Crystal & System & Method & Remark & Result \\
\hline
α-cristobalite SiO$_2$(101) slab with single (Q3) silanols at a coverage of 4.9 nm⁻² & Si atom (in a molecule with no bond to the surface; bonded to 3 O and C) of intact adsorbed SiMe(OMe)3, coverage 0.61 per nm² & PBEsol ΔSCF on r2SCAN+rVV10 geometries & its lab check passed, but had no case like this & binding energy E$_b$ of the silicon 2p3/2 level with respect to the vacuum level of the surface without adsorbates (calibrated to one measured line) 108.11 eV; Si 2p3/2 binding energy shift relative to the substrate peak -0.29 eV \\
bare β-Si3N4(10-10) & surface Si atom (bonded to 3 N, and to Ru of the adsorbate; 0.5 Å above the adsorbate-free surface's top heavy atom) beside intact adsorbed RuCp2, coverage 0.76 per nm² & r2SCAN ΔSCF on r2SCAN+rVV10 geometries & its lab check passed, but had no case like this & binding energy E$_b$ of the silicon 2p3/2 level with respect to the vacuum level of the surface without adsorbates (calibrated to one measured line) 107.43 eV; Si 2p3/2 binding energy shift relative to the substrate peak 0.04 eV; Si 2p3/2 BE shift from the substrate line (initial-state part only) 0.46 eV; final-state relaxation term in BE(Si 2p3/2) − BE(substrate Si 2p3/2) -0.42 eV \\
clean ($\bar{1}$11) face of ZrO$_2$ in the monoclinic phase & Si atom (in C3H9Si; bonded to 3 C, and to O of the surface) of reacted SiMe3(OMe) (split into C3H9Si (on O) and CH3O (on Zr)), coverage 0.75 per nm² & PBEsol ΔSCF on r2SCAN+rVV10 geometries & its lab check passed, but had no case like this; other products may be lower & binding energy E$_b$ of the silicon 2p3/2 level with respect to the vacuum level of the surface without adsorbates (calibrated to one measured line) 105.95 eV \\
bare Si0.5Ge0.5(100), with buckled dimers (p(2×2)) & surface Si atom (bonded to 2 Si and Ge, and to N of the adsorbate; 0.6 Å below the adsorbate-free surface's top heavy atom) beside intact adsorbed Hf(NMe2)4, coverage 0.82 per nm² & PBEsol ΔSCF on r2SCAN+rVV10 geometries & its lab check passed, but had no case like this; one random arrangement of the alloy; a bond of the surface opens & binding energy E$_b$ of the silicon 2p3/2 level with respect to the vacuum level of the surface without adsorbates (calibrated to one measured line) 104.69 eV; Si 2p3/2 binding energy shift relative to the substrate peak 0.39 eV \\
4H-SiC slab with a bare (11$\bar{2}$0) face & surface Si atom (bonded to 3 C, and to C of the adsorbate; 0.1 Å below the adsorbate-free surface's top heavy atom; Si-C 1.82 to 1.92 Å, Si-adsorbate C 1.91 Å) beside intact adsorbed aniline, coverage 0.93 per nm² & HSE06 ΔSCF on r2SCAN+rVV10 geometries & - & binding energy E$_b$ of the silicon 2p3/2 level with respect to the vacuum level of the surface without adsorbates (calibrated to one measured line) 105.34 eV; Si 2p3/2 binding energy shift relative to the substrate peak -0.22 eV \\
H–Si(111) (one Si–H bond per top-layer atom) & surface Si atom (bonded to 3 Si, and to S of the adsorbate; 0.6 Å below the adsorbate-free surface's top heavy atom) beside adsorbed atomic S, coverage 0.87 per nm² & r2SCAN ΔSCF on r2SCAN+rVV10 geometries & its lab check passed, but had no case like this; at best metastable, as a reacted form is lower; a bond of the surface opens & binding energy E$_b$ of the silicon 2p3/2 level with respect to the vacuum level of the surface without adsorbates (calibrated to one measured line) 104.46 eV; Si 2p3/2 binding energy shift relative to the substrate peak 0.47 eV; Si 2p3/2 BE shift from the substrate line (initial-state part only) 0.37 eV; final-state relaxation term in BE(Si 2p3/2) − BE(substrate Si 2p3/2) 0.10 eV \\
adsorbate-free Cu(100) & Si atom (in Cl3Si; bonded to 3 Cl, and to Cu of the surface) of reacted SiCl4 (split into Cl3Si (on Cu) and Cl (on Cu)), coverage 0.99 per nm² & PBEsol ΔSCF on r2SCAN+rVV10 geometries & its lab check passed, but had no case like this; other products may be lower & Si 2p3/2 core-level binding energy relative to E$_F$ (calibrated against one experimental peak) 101.51 eV \\